DFT results

Compound; Space group; Theory; Mean Se-site bond distance (CN = 6) [Å]
In3Sc2Se6Y; C2/m; DFT (r2SCAN); 3.015
CdMg4Se6Zn; C2/m; DFT (PBEsol); 2.729
AuInSe4; C2/m; DFT (PBEsol); 2.942
ordered Sn0.5Ge0.5Se; Cm; DFT (PBEsol); 2.884